Simulation summary

We ran a mean-field microkinetic model on r2SCAN+rVV10//rev-vdW-DF2 (worse than guessing on published processes) on thermal ALD of Ru on Ru(0001) using Ru<sub>3</sub>(CO)<sub>12</sub> and NH<sub>3</sub> (doses: 10 Pa for 2 s then 100 Pa for 10 s, with 5 s purges) (remark: this model missed its lab check; the model has no sink for the precursor's carbon, so any that stays limits growth; unlimited, CVD-like growth from an endless supply of gas) and found that its net Ru growth per cycle at 200 °C is 86 atoms/nm².